clean (110) surface of molybdenum in comparison with amorphous SiO2 bearing 4.1 OH per square nanometer, initial uptake of tricarbonyl(cycloheptatriene)molybdenum after the inhibitor pyridine (100 Pa; a layer with a one-molecule gap in each cell wherever it stays), p_precursor = 10 Pa by transition-state theory on optB88-vdW//r2SCAN+rVV10 (no better than guessing on published processes) (remark: r2SCAN+rVV10 missed its lab check on sticking probabilities; first steps on ideal surfaces, not a film's selectivity; one patch of a glass that a learned potential made; the limits are for a further step that takes 1 s or no time; the slab has a lower form; this approach missed its lab check on selectivity; uptake on Mo(110) is rough; uptake on SiO2 may be too low) → lower limit of log10 r_uptake(Mo(110)) − log10 r_uptake(SiO2) at 150 °C -16.1, lower limit of log10 r_uptake(Mo(110)) − log10 r_uptake(SiO2) at 250 °C -11.6, lower limit of log10 r_uptake(Mo(110)) − log10 r_uptake(SiO2) at 350 °C -10.1, upper limit of log10 of the uptake rate on Mo(110) over that on SiO2 at 150 °C -12.4, upper limit of log10 of the uptake rate on Mo(110) over that on SiO2 at 250 °C -8.0, upper limit of log10 of the uptake rate on Mo(110) over that on SiO2 at 350 °C -4.9